Simulation summary

GGA-PBEsol run on Pd2ZrSi2 in I4/mmm finished: stiffness matrix element C33 = 285.1 GPa, stiffness matrix element C44 = 66.10 GPa, polycrystalline Poisson's ratio ν (Hill average) = 0.346, longitudinal acoustic velocity (polycrystalline average) = 5.787 km s⁻¹, S-wave velocity of the polycrystalline material = 2.807 km s⁻¹, Debye temperature from elastic constants = 376.2 K
GGA-PBEsol run on CsScCdF6 in P312 finished: stiffness matrix element C33 = 25.87 GPa, stiffness matrix element C44 = 9.66 GPa, polycrystalline Poisson's ratio ν (Hill average) = 0.339, longitudinal acoustic velocity (polycrystalline average) = 3.307 km s⁻¹, S-wave velocity of the polycrystalline material = 1.633 km s⁻¹, Debye temperature from elastic constants = 200.5 K